DFT results

Within HISS, nitrogen substituting for oxygen in amorphous InGaZnO4 generated with a cooling rate of 270 K/ps (at an O site with original bond lengths of 1.89, 1.95 and 2.10 Å (Zn–O) and 2.17 Å (In–O)) (remark: a learned potential made the glass; not checked against measurements, and a related check on crystals missed; a single hole may be bound too weakly; one site in one model) is found to have an effective correlation energy U_eff of -0.33 eV.
Within r2SCAN, N_O in amorphous Ga-Zn oxide (Ga:Zn = 1:5) (in place of an O atom that was bonded to four Zn atoms at 1.90, 1.95, 1.99 and 2.06 Å) (remark: a learned potential made the glass; not checked against measurements, and a related check on crystals missed; a single hole may be bound too weakly; one site in one model; the holes would rather be in the valence band) is found to have an effective correlation energy U_eff of 0.77 eV.
Within HISS, interstitial O atom in the vicinity of the SiO2/Si3N4 interface (5.5 Å from interface 1 in a-SiO2, bonded to 2 Si for q = 0 and to 2 Si for q = -2) (remark: one site in one model; the defect moves or rebonds away from this site; not converged with the cell's size; its depth differs with its charge; the same calculation in HSE06 missed its lab check) is found to have an effective correlation energy U for defect charge q = -1 of 0.24 eV.
N on O's site in amorphous In-Ga-Zn oxide (In:Ga:Zn = 3:1:2) (at an O site originally bonded to Ga at 1.85 Å, Zn at 2.02 Å, Zn at 2.05 Å, In at 2.11 Å) was studied in HSE06 (remark: a learned potential made the glass; not checked against measurements, and a related check on crystals missed; a single hole may be bound too weakly; one site in one model; includes a lasting rearrangement of the glass), where its effective correlation energy U_eff equals -0.62 eV.
interstitial H near the interfaces of the ZrO2/SiO2 stack on Si(001) (1.0 Å into the Si from interface 1, the upper (001) face of Si against SiO2, bonded to 2 Si at charge +1, bonded to 1 Zr at charge -1) was studied in TASK (remark: one site in one model; a lower state of another sort isn't counted; its depth differs with its charge; the same calculation in HSE06 missed its lab check), where its effective correlation energy U for defect charge q = 0 equals -2.42 eV.
Within TASK, interstitial H near Si3N4 on polar Al0.25Ga0.75N faces (in the amorphous Si3N4 layer adjoining the N face of Al0.25Ga0.75N, (000-1), 5.4 Å away from interface 2, the +1 charge state binding to 1 N, the -1 state to 1 Si) (remark: one site in one model; includes a wider rearrangement of the stack; not converged with the cell's size; the same calculation in HSE06 missed its lab check) is found to have an effective correlation energy U for defect charge q = 0 of -2.44 eV.
Within DD-PBE0, N on O's site in amorphous In-Ga oxide (In:Ga = 3:1) (at an O site originally bonded to Ga at 1.91 Å, In at 2.20 Å, In at 2.21 Å, In at 2.33 Å) (remark: a learned potential made the glass; not checked against measurements, and a related check on crystals missed; a single hole may be bound too weakly; one site in one model) is found to have an effective correlation energy U_eff of -1.33 eV.
Within HSE06 (relaxed in HSE06), a-In-Ga-Zn-O (In:Ga:Zn = 1:3:2) containing an O_i defect (site of a peroxide dumbbell at defect charge 0, one O lying 1.87 Å from Ga and 2.05 Å from Zn, its partner 2.07 Å from Zn and 2.14 Å from In) (remark: a learned potential made the glass; not checked against measurements, and a related check on crystals missed; one site in one model; a lower form of another sort isn't counted) is found to have an effective correlation energy U_eff of -1.13 eV.
the N_O defect in a-In-Ga-Zn-O with a cation ratio of In:Ga:Zn = 2:1:3 (original local environment of the O site: 1 Ga at 1.86 Å, 2 Zn at 1.99 and 2.07 Å, 1 In at 2.24 Å) was studied in HSE06 (remark: a learned potential made the glass; not checked against measurements, and a related check on crystals missed; a single hole may be bound too weakly; one site in one model), where its effective correlation energy U_eff equals -0.59 eV.
an O-vacancy defect near the Hf0.5Zr0.5O2(100) (orthorhombic)/SiO2 (amorphous) interface (4.5 Å into orthorhombic Hf0.5Zr0.5O2 from interface 1, site bonded to 2 Hf + 1 Zr) was studied in TASK (remark: one site in one model; the same calculation in HSE06 missed its lab check), where its effective correlation energy U for defect charge q = +1 equals 0.49 eV.
a Ga vacancy near the interface of Al2O3 on GaN(0001) (3.4 Å inside GaN from its Ga-polar (0001) interface with Al2O3 (interface 1), bonded to 4 N) was studied in r2SCAN (remark: one site in one model; the defect moves or rebonds away from this site; includes a wider rearrangement of the stack; the same calculation in HSE06 missed its lab check), where its effective correlation energy U for defect charge q = 0 equals 0.73 eV.
Within HSE06, oxygen vacancy (V_O) close to the interface between amorphous HfO2 and amorphous InGa3Zn2O8 (at a depth of 2.0 Å in amorphous HfO2 from interface 1, with 3 Hf and 1 Zn nearest neighbors) (remark: one site in one model; includes a wider rearrangement of the stack; a charge may be bound only by the small cell; a lower structure may be missing; this method missed its lab check) is found to have an effective correlation energy U for defect charge q = +1 of -1.19 eV.
Within HSE06, an interstitial O2 molecule in 4:1:1 amorphous In-Ga-Zn oxide (ratio In:Ga:Zn) (void-adjacent site, q = 0 geometry: triplet O2, d(O–In) = 2.49 Å, no metal bond on the second O) (remark: a learned potential made the glass; not checked against measurements, and a related check on crystals missed; one site in one model; includes a lasting rearrangement of the glass) is found to have an effective correlation energy U_eff of 0.04 eV.
Within HSE06, a C vacancy near the interface of SiO2 on 4H-SiC(11-20) (interface 2, 2.2 Å deep in SiC (4H polytype), site with Si coordination number 4) (remark: one site in one model; the defect moves or rebonds away from this site; a charge may be bound only by the small cell; this method missed its lab check) is found to have an effective correlation energy U for defect charge q = 0 of 1.81 eV and an effective correlation energy U for defect charge q = -1 of -0.37 eV.
Within HSE06 (relaxed in HSE06), an interstitial O2 molecule in amorphous In-Ga-Zn oxide (In:Ga:Zn = 5:1:3) (mean over sites beside voids) (remark: a learned potential made the glass; not checked against measurements, and a related check on crystals missed; the sites that gave a value needn't be typical) is found to have an effective correlation energy U_eff of 0.41 eV.
an O vacancy near the interface of amorphous HfO2 on monolayer WS2 (d = 4.2 Å from interface 1 into a-HfO2, local coordination 3 × Hf) was studied in HSE06+D3(BJ) (remark: one site in one model; a lower structure may be missing; this method missed its lab check), where its effective correlation energy U for defect charge q = +1 equals -0.02 eV.
a Ge vacancy near the interface of pseudomorphic Si0.75Ge0.25 on Si(001) (distance into Si0.75Ge0.25 from interface 1: 7.6 Å, first coordination shell of 2 Ge and 2 Si) was studied in HISS (remark: one site in one model; the same calculation in HSE06 missed its lab check), where its effective correlation energy U for defect charge q = +1 equals 0.20 eV and its effective correlation energy U for defect charge q = 0 equals 0.50 eV.
Within DD-PBE0, interstitial O in amorphous Ga-Zn oxide (Ga:Zn = 2:1) (at a site where it rests at charge 0 as a peroxide ion, with O bonded to Zn at 1.94 Å, Ga at 2.20 Å, and O bonded to Ga at 1.90 Å, Zn at 2.00 Å) (remark: a learned potential made the glass; not checked against measurements, and a related check on crystals missed; a single hole may be bound too weakly; one site in one model) is found to have an effective correlation energy U_eff of -0.87 eV.
extra H atom at an interstitial site near the amorphous HfO2/amorphous InGaZn4O7 interface (host a-HfO2, depth from interface 1: 2.7 Å, bonded neighbors: 1 O at q = +1, 1 Ga and 1 Zn at q = -1) was studied in r2SCAN (remark: one site in one model; its depth differs with its charge; the same calculation in HSE06 missed its lab check), where its effective correlation energy U for defect charge q = 0 equals -4.19 eV.
Within TASK, a missing O atom near the interface of Al2O3 with 4H-SiC(0001) (1.8 Å inside the a-Al2O3 layer, measured from interface 2 with the C-face (000-1) of 4H-SiC, site bonded to 3 Al atoms) (remark: one site in one model; includes a wider rearrangement of the stack; not converged with the cell's size; a lower structure may be missing; the same calculation in HSE06 missed its lab check) is found to have an effective correlation energy U for defect charge q = +1 of 0.07 eV.
Within r2SCAN, the N_O defect in a-In-Ga-Zn-O with a cation ratio of In:Ga:Zn = 5:1:6 (O site, original bond lengths In–O 2.03 Å, Zn–O 2.05 Å, In–O 2.09 Å, Zn–O 2.44 Å) (remark: a learned potential made the glass; not checked against measurements, and a related check on crystals missed; a single hole may be bound too weakly; one site in one model) is found to have an effective correlation energy U_eff of -0.06 eV.
Within HSE06 (relaxed in HSE06), a peroxide defect (q = +2) formed by hole self-trapping in amorphous In-Zn oxide with In:Zn = 1:2 (on atoms within a few Å of an O site at the top of the valence band, originally bonded to Zn at 1.92 Å, Zn at 1.94 Å, In at 2.09 Å, Zn at 2.10 Å) (remark: a learned potential made the glass; not checked against measurements, and a related check on crystals missed; one site in one model) is found to have an effective correlation energy U_eff of -0.55 eV.
substitutional N at the O site in amorphous Ga2O3 (3-fold O site, pre-defect bonds to Ga of 1.85/1.85/1.96 Å) was studied in HSE06 (remark: a learned potential made the glass; not checked against measurements, and a related check on crystals missed; a single hole may be bound too weakly; one site in one model), where its effective correlation energy U_eff equals 0.30 eV.
Within HSE06, extra H atom at an interstitial site near the amorphous HfO2/amorphous In3GaZn2O8 interface (host a-In3GaZn2O8, depth from interface 1: 3.0 Å, bonded neighbors: 1 O at q = +1, 1 Hf and 1 Zn at q = -1) (remark: one site in one model; its depth differs with its charge; this method missed its lab check) is found to have an effective correlation energy U for defect charge q = 0 of -4.21 eV.
Within HISS, extra H atom at an interstitial site near the amorphous Al2O3/amorphous InGaZn4O7 interface (within amorphous InGaZn4O7, 2.2 Å off interface 1, attached to 1 O in charge state q = +1, to 2 Ga in charge state q = -1) (remark: one site in one model; the same calculation in HSE06 missed its lab check) is found to have an effective correlation energy U for defect charge q = 0 of -4.18 eV.
Within HISS, a single Si vacancy in the near-interface region of Si3N4 on (001)-oriented Si (1.1 Å into Si from interface 2, site bonded to 2 N and 2 Si) (remark: one site in one model; includes a wider rearrangement of the stack; not converged with the cell's size; the same calculation in HSE06 missed its lab check) is found to have an effective correlation energy U for defect charge q = +1 of -2.53 eV and an effective correlation energy U for defect charge q = 0 of 1.04 eV.
a-In-Zn-O (In:Zn = 5:1) containing an O_i defect (site relaxing to a peroxide at q = 0, first O: d(O–In) = 2.26, 2.33 Å, second O: d(O–Zn) = 2.06 Å, d(O–In) = 2.29, 2.36 Å) was studied in HSE06 (relaxed in HSE06) (remark: a learned potential made the glass; not checked against measurements, and a related check on crystals missed; one site in one model), where its effective correlation energy U_eff equals -0.67 eV.
N on O's site in amorphous In-Ga-Zn oxide (In:Ga:Zn = 10:1:1) (at an O site originally bonded to In at 2.01 Å, In at 2.12 Å, In at 2.14 Å) was studied in DD-PBE0 (remark: a learned potential made the glass; not checked against measurements, and a related check on crystals missed; a single hole may be bound too weakly; one site in one model), where its effective correlation energy U_eff equals 0.21 eV.
Within HISS, the N_O defect in a-In-Ga-Zn-O with a cation ratio of In:Ga:Zn = 2:3:1 (O site, first shell in the undefected cell: 2 Ga at 1.87, 2.04 Å + 2 In at 2.26, 2.41 Å) (remark: a learned potential made the glass; not checked against measurements, and a related check on crystals missed; a single hole may be bound too weakly; one site in one model; may include the glass's own relaxation) is found to have an effective correlation energy U_eff of 0.22 eV.
Within HISS, oxygen vacancy near the Al2O3/Al0.25Ga0.75N(0001) interface (4.7 Å into amorphous Al2O3 from interface 2 (N face, (000-1), of Al0.25Ga0.75N), site bonded to 3 Al) (remark: one site in one model; a lower structure may be missing; the same calculation in HSE06 missed its lab check) is found to have an effective correlation energy U for defect charge q = +1 of 0.21 eV.
a-Ga-Zn-O (Ga:Zn = 1:1) containing an O_i defect (at a site where it rests at charge 0 as a peroxide ion, with O bonded to Zn at 1.99 Å, Ga at 2.01 Å, and O bonded to Ga at 1.89 Å) was studied in HISS (remark: a learned potential made the glass; not checked against measurements, and a related check on crystals missed; a single hole may be bound too weakly; one site in one model; includes a lasting rearrangement of the glass), where its effective correlation energy U_eff equals -0.53 eV.
Within TASK, interstitial H near the interface of amorphous Al2O3 on amorphous In3GaZn2O8 (0.5 Å into the amorphous Al2O3 from interface 2, bonded to 1 O at charge +1, bonded to 1 In + 1 Zn at charge -1) (remark: one site in one model; its depth differs with its charge; the same calculation in HSE06 missed its lab check) is found to have an effective correlation energy U for defect charge q = 0 of -4.53 eV.